Calculated properties

Au2S3 (gold(III) sulfide) (space group Fdd2), (010) facet, 10.6 Å thick film by HSE06 (remark: doubtful: the step to a band edge, which was taken from another method's bands, may not hold here) => ionization energy 5.8 eV
YB6 (yttrium hexaboride) (space group Pm-3m), (111) facet, 11.8 Å thick film by PBE => surface energy 1.3 J/m2
zinc-blende indium antimonide, neutral Sb on the In site (Sb_In), 32 atoms per supercell by PBE => mean outward shift of the defect site's first shell of neighbours 0.079 Å, largest shift of a host atom 0.079 Å
Hf3TiO8 (space group I-42m) by PBE+U (remark: doubtful: the cell and its end members may not have kept one structure) => energy of mixing from HfO2 and TiO2 in the P42/nmc structure -28.74 meV/atom